PtFe<sub>2</sub>CoNi intermetallic (#99) by HISS → net spin moment 1.87 μB/atom
WMnFeZn (F-43m), on the lattice of WMnFeAl by WC → DOS near E<sub>F</sub> (about ±0.2 eV) 0.878 states/eV per atom, mean carrier speed at the Fermi energy 1.807 10⁵ m/s, spin polarization ratio near the Fermi energy -80.98 %, highest spin magnetic moment among all atomic sites 0.655 μ_B
ScIr2Cd (Fm-3m) by DFT-PBEsol → cell volume per atom 16.2 Å³ per atom
CuNiSbS3 (P212121), -0.5% biaxial strain in the (001) plane by DFT-HSE06 → theoretical electronic band gap 1.41 eV